Calculated properties

crystal & functional & energy difference ΔE with respect to the P2 phase [meV atom⁻¹] \\
\hline
zinc-blende Sn$_{0.5}$Ge$_{0.5}$ & PET-MAD-S 1.6 (machine-learned potential) & -264.9 \\